Crystal; Symmetry; Theory; Result; expt.
SnTl2S3; C2/m; G0W0 with spin-orbit coupling; computed energy gap 1.63 eV; band gap = 1.44 eV (indirect)
NbNiOs2; P4/mmm; r2SCAN; magnetic moment 0.00 μ_B/atom; -
BiPdSr; Pnma; PBE; "mass density 8.23 g/cc; decomposition energy (negative if stable) -57 meV/atom; cohesive energy of the solid 3.37 eV/atom; DOS at the Fermi level 0.61 per eV per atom"; -
CoNa2Cl4; Pnma; a test of r2SCAN+U+rVV10's magnetic order (no splitting calculated); average altermagnetic spin splitting (HSE06) 0.000 eV; -